First-principles data

According to DFT-r2SCAN, As₂FeRuV₂ in Pm has an occupation n_3d per V atom of 3.9, a centroid of the occupied V 3d PDOS (E_VBM = 0) of -1.84 eV, an occupation n_3d per Fe atom of 7.1, a centroid of the occupied Fe 3d PDOS (E_VBM = 0) of -1.79 eV, an occupation n_4d per Ru atom of 7.4 and a centroid of the occupied Ru 4d PDOS (E_VBM = 0) of -2.82 eV.